Calculated properties

Task: estimate the r2SCAN+rVV10 result for In4SnO8 (C2/m).
Answer: electron band mass 0.23 m₀